Calculated properties

HSE06 run on O₆ThTiZr (Cm) (remark: doubtful: two programs disagree under PBEsol) finished: electron band mass = 2.70 m_0
PBEsol run on HfMo₂Sn (P2₁/m), cell parameters taken from HfNb₂Sn finished: mean distance to the closest neighbouring atom = 2.815 Å, average Mo-site bond length (14 nearest neighbors) = 3.063 Å
r²SCAN run on BaCaIn₂Rh₄ (P2/m), under biaxial strain of +2.4% in the (001) plane finished: electronic DOS in a window of about ±0.2 eV centered on the Fermi energy = 0.718 states/eV per atom, energy relative to the unstrained structure = 8.450 meV per atom, average in-plane stress (tensile positive) = 2.312 GPa
PBEsol run on Al₅CuSe₈ (F4̄3m), cell parameters taken from CuCr₅Se₈ finished: theoretical lowest direct bandgap = 0.992 eV
LDA run on MgZrRuRh (P-42m) finished: electronic DOS in a window of about ±0.4 eV centered on the Fermi energy = 0.533 states/eV per atom
rev-vdW-DF2 run on 4H-S₂Sn, P = 8 GPa finished: cell volume per atom = 19.8 A^3/atom
HISS run on BiCu₆Sn (P6̄m2) finished: cell volume per atom = 15.1 A^3/atom
PBEsol run on C₂N₂TaZr₃ (R3̄m) finished: E_form = -1.42 eV per atom